[r2SCAN] Ga4ZnAu3Ba2 (P-4m2): density = 8.88 g/cc, bulk modulus under hydrostatic loading = 65.5 GPa
[r2SCAN] AlGeF5 (Immm): density = 3.47 g/cc
[r2SCAN] SrAl (Pmmn): density = 3.14 g/cc [measured: SrAl (phase not stated): density 2.782 g/cm³ (X-ray density)]
[r2SCAN+U] TiFeF6 (Immm): density = 2.98 g/cc
[r2SCAN+rVV10] Ba3FeUS6 (R-3c): density = 5.32 g/cc
[r2SCAN+rVV10] HgAgSBr (Pmma): density = 6.70 g/cc [measured: HgAgSBr (orthorhombic): density 6.59 g/cm³ (X-ray density)]
[r2SCAN+rVV10] Ba2Au3ZnBi4 (P-4m2): density = 10.3 g/cc
[r2SCAN+rVV10] In2HfF6 (C2/m): density = 5.33 g/cc
[r2SCAN+U] La4CoMn3O12 (P-1): density = 6.71 g/cc
[r2SCAN+U] Fe2VO3(PO4) (Cm): density = 3.97 g/cc
[r2SCAN+rVV10] ordered SiSe1.5S0.5 (Cm): density = 3.31 g/cc
[r2SCAN] ZnAg2Sr3Ba3 (Amm2) (remark: elastically unstable): density = 4.38 g/cc
[r2SCAN] Cu3P (P63cm): density = 7.49 g/cc [measured: density 7.15 g/cm³]
[r2SCAN+U] NbMnSr2O6 (I4/m): density = 5.56 g/cc
[r2SCAN+rVV10] AlBiBaSe4 (P21/m): density = 5.68 g/cc
[r2SCAN] PdV4Se8 (F-43m) (remark: elastically unstable): density = 5.78 g/cc
[r2SCAN] AgCu4Sr2Sb3 (P-4m2): density = 6.95 g/cc
[r2SCAN] Ni3Pt12Cu (P4/mmm): density = 18.7 g/cc
[r2SCAN+rVV10] C9H11ClCu2O10 (Cmcm): density = 1.97 g/cc
[r2SCAN] tetragonal CaTiO3 (I4/mcm): density = 4.04 g/cc [measured: CaTiO3 (perovskite, Pnma): density 4 g/cm³ (specific gravity)]
[r2SCAN+rVV10] Mg3Te2O6Br2 (C2/m) (remark: elastically unstable): density = 4.21 g/cc
[r2SCAN] U2PN2 (P-3m1): density = 10.8 g/cc
[r2SCAN] In (indium) (Fm-3m): density = 7.27 g/cc [measured: In (tetragonal, I4/mmm): density 7.29 g/cm³ (calculated from X-ray cell)]
[r2SCAN] RhNiTiMg (F-43m) (remark: elastically unstable): density = 6.93 g/cc
[r2SCAN] Cu2ZrSb2O4Se2 (I4/mmm): density = 6.99 g/cc
[r2SCAN] GaTaZr (P4/nmm) (remark: elastically unstable): density = 9.98 g/cc
[r2SCAN] Dy5Si3B (P63/mcm): density = 7.54 g/cc
[r2SCAN] CuTmEuS3 (Cmcm) (remark: elastically unstable): density = 6.42 g/cc
[r2SCAN] AlBi12O20 (I23): density = 9.19 g/cc
[r2SCAN+rVV10] Bi2Ba (Cmcm): density = 8.37 g/cc
[r2SCAN+rVV10] Bi3SbS6 (Cmc21): density = 5.96 g/cc
[r2SCAN] VPdCu (P4/nmm): density = 9.20 g/cc